{"formula": "bare rutile SnO2(110)", "case": "ordered monolayer of the carboxylic acid C13H26O2 (R-COOH → RCOO* + H*, R = dodecyl, H* on a surface anion), 2.33 molecules per nm², 1 per cell", "xc": "optB88-vdW on rev-vdW-DF2 geometries", "remark": "this kind of calculation missed its lab check; sensitive to the slab's thickness; such changes were mostly too negative", "work function shift ΔΦ on coating (vacuum-level step, excluding band bending) [eV]": -1.95}
{"formula": "bare AlN(10-10)", "case": "ordered monolayer of the phosphonic acid C11H23O3P (R-PO(OH)2 → RPO3H* + H*, R = undec-10-enyl, H* on a surface anion), 3.24 molecules per nm², 1 per cell", "xc": "BEEF-vdW on rev-vdW-DF2 geometries", "remark": "this kind of calculation missed its lab check; such changes were mostly too negative; protons moved, so the layer isn't quite the equation's product", "work function shift ΔΦ on coating (vacuum-level step, excluding band bending) [eV]": 1.10}
{"formula": "bare Rh(111) substrate", "case": "ordered monolayer of the carboxylic acid C11H5F17O2 (R-COOH → RCOO* + ½ H2, R = 1H,1H,2H,2H-perfluorodecyl), 3.22 molecules per square nanometre, with 2 in the computational cell", "xc": "r2SCAN+rVV10 on rev-vdW-DF2 geometries", "remark": "this kind of calculation missed its lab check; such changes were mostly too negative", "work function shift relative to the uncoated surface [eV]": 0.51}
{"formula": "bare Pt(111) substrate", "case": "ordered monolayer of the amine C18H39N (R-NH2 → RNH2*, R = octadecyl), 4.28 molecules per square nanometre, with 2 in the computational cell", "xc": "rev-vdW-DF2", "remark": "this kind of calculation missed its lab check; such changes were mostly too negative", "work function shift relative to the uncoated surface [eV]": -3.42}
{"formula": "bare Ni(111) substrate", "case": "ordered monolayer of the alkyne C20H38 (R-C≡CH → RCC* + ½ H2, R = octadecyl), 4.81 molecules per square nanometre, with 1 in the computational cell", "xc": "BEEF-vdW on rev-vdW-DF2 geometries", "remark": "this kind of calculation missed its lab check; such changes were mostly too negative", "work function shift relative to the uncoated surface [eV]": -1.30}
{"formula": "bare hex-La2O3(0001)", "case": "ordered monolayer of the thiol C10H5F17S (R-SH → RS* + H*, R = 1H,1H,2H,2H-perfluorodecyl, H* on a surface anion), 2.49 molecules per square nanometre, with 1 in the computational cell", "xc": "rev-vdW-DF2", "remark": "this kind of calculation missed its lab check; such changes were mostly too negative; includes a rearrangement of the surface", "work function shift ΔΦ on coating (vacuum-level step, excluding band bending) [eV]": -0.02}
{"formula": "bare rutile TiO2(110)", "case": "ordered monolayer of the thiol C12H23F3S (R-SH → RS* + H*, R = 12,12,12-trifluorododecyl, H* on a surface anion), 3.49 molecules per square nanometre, with 2 in the computational cell", "xc": "r2SCAN+rVV10 on rev-vdW-DF2 geometries", "remark": "this kind of calculation missed its lab check; sensitive to the slab's thickness; such changes were mostly too negative", "work function shift ΔΦ on coating (vacuum-level step, excluding band bending) [eV]": 0.57}
{"formula": "clean wurtzite ZnO(10-10) slab", "case": "ordered monolayer of the carboxylic acid C8H8O2 (R-COOH → RCOO* + H*, R = benzyl, H* on a surface anion), 2.39 molecules per square nanometre, with 2 in the computational cell", "xc": "r2SCAN+rVV10 on rev-vdW-DF2 geometries", "remark": "this kind of calculation missed its lab check; such changes were mostly too negative", "work function shift ΔΦ on coating (vacuum-level step, excluding band bending) [eV]": -1.12}
{"formula": "bare Co(0001) substrate", "case": "ordered monolayer of the phosphonic acid C10H6F17O3P (R-PO(OH)2 → RPO3H* + ½ H2, R = 1H,1H,2H,2H-perfluorodecyl), 2.72 molecules per square nanometre, with 1 in the computational cell", "xc": "rev-vdW-DF2", "remark": "this kind of calculation missed its lab check; such changes were mostly too negative", "work function shift relative to the uncoated surface [eV]": -0.80}
{"formula": "bare Al(111)", "case": "ordered monolayer of the carboxylic acid C3H6O2 (R-COOH → RCOO* + ½ H2, R = ethyl), 4.84 molecules per nm², 1 per cell", "xc": "rev-vdW-DF2", "remark": "this kind of calculation missed its lab check; such changes were mostly too negative; a thicker slab binds a little more weakly", "work function shift relative to the uncoated surface [eV]": -1.74}
{"formula": "hydroxylated monoclinic HfO2(001), with 7.6 bridging OH per nm²", "case": "ordered monolayer of the aminosilane C14H16F17NSi (O-H* + R-SiMe2(NMe2) → O-SiMe2R* + HNMe2, R = 1H,1H,2H,2H-perfluorodecyl), 2.53 molecules per nm², 2 per cell", "xc": "BEEF-vdW on rev-vdW-DF2 geometries", "remark": "this kind of calculation missed its lab check; such changes were mostly too negative", "work function shift ΔΦ on coating (vacuum-level step, excluding band bending) [eV]": 0.52}
{"formula": "bare tetragonal SrTiO3(001), SrO-ended", "case": "ordered monolayer of the thiol C18H38S (R-SH → RS* + H*, R = octadecyl, H* on a surface anion), 3.3 molecules per square nanometre, with 1 in the computational cell", "xc": "r2SCAN+rVV10 on rev-vdW-DF2 geometries", "remark": "this kind of calculation missed its lab check; such changes were mostly too negative", "work function shift ΔΦ on coating (vacuum-level step, excluding band bending) [eV]": 2.59}
{"formula": "bare Ag(111) substrate", "case": "ordered monolayer of the carboxylic acid C12H24O2 (R-COOH → RCOO* + ½ H2, R = undecyl), 5.56 molecules per square nanometre, with 2 in the computational cell", "xc": "BEEF-vdW on rev-vdW-DF2 geometries", "remark": "this kind of calculation missed its lab check; such changes were mostly too negative", "work function shift relative to the uncoated surface [eV]": 0.00}
{"formula": "bare rutile GeO2(110)", "case": "ordered monolayer of the carboxylic acid C13H26O2 (R-COOH → RCOO* + H*, R = dodecyl, H* on a surface anion), 3.74 molecules per square nanometre, with 2 in the computational cell", "xc": "rev-vdW-DF2", "remark": "this kind of calculation missed its lab check; sensitive to the slab's thickness; such changes were mostly too negative", "work function shift ΔΦ on coating (vacuum-level step, excluding band bending) [eV]": -2.50}
{"formula": "bare Ta(110) substrate", "case": "ordered monolayer of the carboxylic acid C7H6O2 (R-COOH → RCOO* + ½ H2, R = phenyl), 3.72 molecules per square nanometre, with 2 in the computational cell", "xc": "BEEF-vdW on rev-vdW-DF2 geometries", "remark": "this kind of calculation missed its lab check; such changes were mostly too negative; a carboxylate has bent over, and binds through its carbon too", "work function shift relative to the uncoated surface [eV]": -1.19}
{"formula": "pristine GaN(10-10)", "case": "ordered monolayer of the phosphonic acid C11H25O4P (R-PO(OH)2 → RPO3H* + H*, R = 11-hydroxyundecyl, H* on a surface anion), 3.04 molecules per square nanometre, with 1 in the computational cell", "xc": "rev-vdW-DF2", "remark": "this kind of calculation missed its lab check; such changes were mostly too negative; protons moved, so the layer isn't quite the equation's product", "work function shift ΔΦ on coating (vacuum-level step, excluding band bending) [eV]": 0.58}